* PdNiTl$_2$F$_6$ (space group P4/mmm): r²SCAN+U maximum on-site magnetic moment 1.73 μB, net magnetization 0.00 T, energy gain of the FM state over the most stable alternative spin configuration -222 meV per magnetic atom
* ScCrN2 (space group R-3m): GGA-PBE maximum on-site magnetic moment 2.08 μB, net magnetization 0.00 T, energy gain of the FM state over the most stable alternative spin configuration -177 meV per magnetic atom